Computed values

ordered Hf0.75Ti0.25O2 (space group No. 6), Nb_Hf (site 3 of 3), 1 of 12 replaced by hybrid DFT (HSE06) -> calculated maximum bandgap in the neighbourhood of the Fermi energy 2.180 eV, calculated occupied-unoccupied gap 1.784 eV, cell spin magnetic moment 1 μ_B, maximum spin magnetic moment on a single atom 0.688 μ_B
Ag5Al, (10-10) film, about 9 Å thick ({11-20} on the underlying hexagonal axes) by DFT (r2SCAN) -> calculated band gap 0.0 eV
Fe(0001) surface (space group No. 166), 7.7 Å thick by r2SCAN+SOC -> net magnetization 2.7 μB/atom
NiAu2In (space group No. 139) by SevenNet-l3i5 (machine-learned potential) -> bulk modulus B 135 GPa